Simulation summary

Formula & Symmetry & Functional & Minimum first-shell distance around Ir [angstrom] & Maximum distance from Ir to its first-shell neighbors [angstrom] \\
\hline
Ir$_{2}$CoNi & C2/m & r2SCAN meta-GGA & 2.584 & 2.668 \\